ScIrAl (Cmcm) by r2SCAN meta-GGA → density 8.52 g/cm³, cohesive energy 5.90 eV/atom, states at Fermi level 0.595 per eV per atom
tetragonal LuNi$_{2}$Ge$_{2}$ (No. 139) by r2SCAN meta-GGA → density 9.43 g/cm³, energy above competing phases -27 meV/atom, cohesive energy 4.93 eV/atom, states at Fermi level 0.59 per eV per atom
tetragonal RaPd$_{2}$P$_{2}$ (No. 123) by r2SCAN meta-GGA → formation energy -0.84 eV/atom
cubic Cu$_{3}$PdTaTe$_{4}$ (No. 215) by r2SCAN+rVV10 → density 7.50 g/cm³, cohesive energy 4.07 eV/atom
PtPb4 (P4/nbm) by r2SCAN+rVV10 → density 12.63 g/cm³, energy above competing phases -35 meV/atom, cohesive energy 3.86 eV/atom, states at Fermi level 0.46 per eV per atom
orthorhombic NaCdSb (No. 62) by r2SCAN meta-GGA → volume 26.9 Å³/atom
orthorhombic BaNbO$_{2}$N (No. 28) by r2SCAN meta-GGA → electron effective mass 0.26 m_e
tetragonal SrLaCdH (No. 129) by rev-vdW-DF2 → density 5.12 g/cm³, energy above competing phases 19 meV/atom, states at Fermi level 0.81 per eV per atom
BaSrNb2O7 (Cmc21) by r2SCAN, an upper bound → depth of the polar well 6.0 meV per atom, barrier to reversing the polarisation 6.0 meV per atom
orthorhombic Tl$_{2}$CdTe$_{2}$ (No. 36) by r2SCAN+rVV10 → formation energy -0.38 eV/atom
tetragonal CaFe$_{2}$P$_{2}$ (No. 139), spin polarization neglected by r2SCAN meta-GGA → formation energy -0.73 eV/atom
orthorhombic ScSbO$_{4}$ (No. 65), temperature: 300 by Boltzmann equation in PET-MAD, on a structure that the potential relaxed and DFT didn't → mean lattice thermal conductivity at 300 K by the Boltzmann equation in a learned potential 32.40 W/(m K), lattice thermal conductivity in its best direction at 300 K by the Boltzmann equation in a learned potential 49.17 W/(m K), lattice thermal conductivity in its worst direction at 300 K by the Boltzmann equation in a learned potential 18.37 W/(m K), ratio of the best direction's lattice thermal conductivity to the worst's at 300 K by the Boltzmann equation in a learned potential 2.68, mean lattice thermal conductivity with one isotope of each element at 300 K by the Boltzmann equation in a learned potential 32.59 W/(m K), mean width of the phonons, as a share of their frequency, at 300 K by the Boltzmann equation in a learned potential 1.0 %
Li2AlO2F (P-3m1) by r2SCAN meta-GGA → density 3.20 g/cm³, energy above competing phases 0 meV/atom, cohesive energy 5.25 eV/atom
LiSc2RuC4 (Immm) by r2SCAN meta-GGA → volume 11.2 Å³/atom
YSeBr (Pmmn) by r2SCAN+D4 (remark: without LO-TO splitting) → highest zone-center phonon 214 cm-1
rhombohedral SrCu$_{4}$As$_{2}$ (No. 166) by r2SCAN meta-GGA → mean screening shift of Cu 2p3/2 0.41 eV